First-principles data

Within r²SCAN+rVV10, SrBiO2I (Cmcm) is found to have a density of 6.66 g/cm³, an energy above competing phases of -102 meV/atom and a cohesive energy of 4.39 eV/atom.

Within r²SCAN with spin-orbit coupling, half-Heusler LiZnN is found to have a split-off energy of the valence edge in r2SCAN of 0.022 eV, a spin splitting at the valence edge in r2SCAN of 0.000 meV, a Rashba coefficient of the valence edge in r2SCAN of 0.00 eV Å, a spin splitting at the conduction edge in r2SCAN of 0.000 meV and a Rashba coefficient of the conduction edge in r2SCAN of 0.00 eV Å.

Within r2SCAN, BiAlSe3 (Ama2) is found to have an electronic permittivity by r2SCAN of 7.57.

CdNi3O6 (R3) was studied in PBE, where its largest atomic moment equals 1.17 μB, its magnetisation equals 0.00 T and its lead of parallel spins over the best other order equals -12 meV per magnetic atom.

Within r2SCAN, Y3Zr7Si8 (P1) (remark: metallic, and in good metals electrons carry most of the heat) is found to have a Debye mean of the sound speeds of 4.23 km/s, a highest sound speed in any direction of 6.86 km/s, a lowest sound speed in any direction of 3.35 km/s, an acoustic impedance of a polycrystal of 34.3 MRayl and a least lattice thermal conductivity at 300 K by Cahill's model of 0.93 W/(m K).

SrN (C2/m) was studied in r2SCAN, where its energy of formation equals -0.68 eV/atom.

Sc2Al3Si (Pmma) was studied in r2SCAN, where its volume equals 18.1 Å³/atom.

Si2H5Cl3 (P-1) was studied in r²SCAN+D4, where its energy of formation equals -0.57 eV/atom.

Within r2SCAN, MnSnAs2 (I-42d) is found to have an energy of formation of -0.23 eV/atom.

Within a test of r²SCAN+U's magnetic order (no splitting calculated), CsCuMnF6 (C2/c) is found to have a mean altermagnetic splitting in HSE06 of 0.000 eV.

Ni(NH3)2Cl2 (Cm) was studied in r²SCAN+rVV10, where its net moment equals 0.00 μB/atom.

Within r2SCAN, ordered NiTe0.5Se1.5 (P21) (spin-restricted) is found to have a volume of 18.3 Å³/atom.

Within r²SCAN+U, NiVReO7 (R3) (remark: the magnetic order is undecided) is found to have a largest atomic moment of 1.67 μB, a magnetisation of 0.13 T and a lead of parallel spins over the best other order of 0.0 meV per magnetic atom.

CoMnO4 (C2/c) was studied in r²SCAN+U, where its volume equals 10.6 Å³/atom.

LaFeTeO6 (P-31c) was studied in HSE06, where its calculated band gap equals 3.80 eV.

BaSc2Se4 (Cmcm) was studied in HSE06, where its calculated band gap equals 1.40 eV.

Within r²SCAN+rVV10, LaThPSe3 (P21/m) is found to have a volume of 24.5 Å³/atom.

ordered KI0.5Cl0.5 (P4/mmm) was studied in r2SCAN, where its volume equals 33.2 Å³/atom.

CaTa2O6 (P-31m) was studied in PBE, where its calculated band gap equals 4.21 eV. As measured, CaTa2O6 (phase not stated) has a band gap of 4.0 eV.

KNaIrO4 (C2/c) was studied in r²SCAN+rVV10, where its net moment equals 0.00 μB/atom.

NiMn(TeO3)2 (P21/c) was studied in r²SCAN+U, where its largest atomic moment equals 4.22 μB, its magnetisation equals 0.00 T and its lead of parallel spins over the best other order equals -23 meV per magnetic atom.

LiFe2P2 (I4/mmm) was studied in r2SCAN, where its volume equals 12.6 Å³/atom.

Within r²SCAN+rVV10, ordered CsI0.75Cl0.25 (P4/mmm) is found to have a calculated least direct gap of 4.62 eV.

Li8Ta2S9 (P-1) was studied in r2SCAN, where its density equals 2.85 g/cm³ and its cohesive energy equals 4.22 eV/atom.